DFT results

crystal	symmetry	system	theory	result
SrRhTeO6	P312, trigonal	-	HSE06, on the structure from r2SCAN	electronic part of the relative permittivity (ε_el) 4.10
BiSnSe2I	Pnma, orthorhombic	-	the study of doping limits (r2SCAN+rVV10, against HSE06's band edges)	n-type Fermi-level pinning position below the conduction band edge 0.172 eV
Sr2LaSbO6	P21/c, monoclinic	-	DFT (r2SCAN)	formation energy per atom -2.85 eV atom⁻¹
Ti2VO4	C2/c	element: V	PBEsol+U+V (U and V by linear response)	maximum atomic moment m_max within PBEsol+U+V 2.23 Bohr magnetons
Rb2Zn3GeP4	C222, orthorhombic	start: r²SCAN	GW (G0W0@r2SCAN)	computed band-gap energy 1.03 eV
α-MoSi2	I4/mmm	(110) surface	BEEF-vdW, on RPBE's structures	BEEF-vdW hydrogen adsorption energy E_ads -0.03 eV; ΔE_CO* (BEEF-vdW) -1.70 eV; ΔE_H* − ΔE_CO* (BEEF-vdW) 1.67 eV
Ni2Sn	P63/mmc, hexagonal	interstitial fluorine	DFT (r2SCAN)	binding energy E_b of one inserted F atom 0.40 eV; volume change on inserting one F atom 15.1 Å³; change in total magnetic moment of the cell on adding one F atom 0.15 Bohr magnetons
ordered Hf0.9375Ti0.0625O2	Cm, monoclinic	(100) surface	DFT (r2SCAN)	E_surf 1.34 J/m2
Cd3Bi4Sb2	P-1	(001) surface	r2SCAN+rVV10	WF 4.12 eV
Al7C3N3	P63mc, hexagonal	-	DFT (r2SCAN)	B_0 184 GPa
phenakite-type Li2MoO4	-	(01-12) surface	DFT (r2SCAN)	E_surf 0.50 J/m2
Ag2CdSnTe4	I-42m, tetragonal	-	r2SCAN+rVV10, harmonic	lowest zone-center optical phonon frequency from r2SCAN (imaginary modes shown as negative) 24 cm^-1; highest optical phonon frequency at the Gamma point calculated with r2SCAN without LO/TO splitting 186 cm^-1; ω_min at cell-doubling q-points (r2SCAN, negative if imaginary) 14 cm^-1; largest-magnitude imaginary frequency in the r2SCAN phonon spectrum (shown as negative, 0 if none) 0 cm^-1; highest lattice vibrational frequency from the r2SCAN meta-GGA 192 cm^-1; r2SCAN phonon frequency averaged over all modes 100 cm^-1